compound & space group & method & result \\
\hline
CuNb2O6 & Pbcn, no. 60 & r²SCAN & average Bader volume per Cu atom 9.2 Å^3; average Bader volume per Nb atom 9.2 Å^3; average Bader volume per O atom 12.3 Å^3 \\
Rb2La2IrO7 & R-3c, no. 167 & r²SCAN & average Bader volume per Rb atom 22.0 Å^3; average Bader volume per La atom 18.9 Å^3; average Bader volume per Ir atom 10.4 Å^3; average Bader volume per O atom 14.0 Å^3 \\
La2Zn3In & Fmmm & r²SCAN & average Bader volume per La atom 24.5 Å^3; average Bader volume per Zn atom 22.8 Å^3; average Bader volume per In atom 30.4 Å^3 \\
Rb4KCu3F12 & I4/mmm, no. 139 & r²SCAN & average Bader volume per Rb atom 23.7 Å^3; average Bader volume per K atom 15.8 Å^3; average Bader volume per Cu atom 8.5 Å^3; average Bader volume per F atom 14.0 Å^3 \\
Sr2RuGa2 & C2/m & r²SCAN & average Bader volume per Sr atom 21.6 Å^3; average Bader volume per Ru atom 27.1 Å^3; average Bader volume per Ga atom 29.4 Å^3 \\
C14H6F8Si & C2/c, no. 15 & r²SCAN+rVV10 & average Bader volume per Si atom 4.7 Å^3; average Bader volume per C atom 9.8 Å^3; average Bader volume per H atom 6.8 Å^3; average Bader volume per F atom 15.4 Å^3 \\
LaY3Ru & Cm, no. 8 & r²SCAN & average Bader volume per La atom 31.0 Å^3; average Bader volume per Y atom 26.6 Å^3; average Bader volume per Ru atom 36.3 Å^3 \\
BaH2I & Fmmm, no. 69 & r²SCAN+rVV10 & average Bader volume per Ba atom 27.5 Å^3; average Bader volume per H atom 11.2 Å^3; average Bader volume per I atom 51.7 Å^3 \\